{"formula": "Ga3AlPAs3", "sg": "Pmm2", "xc": "GFN1-xTB (tight binding)", "volume [A^3/atom]": 23}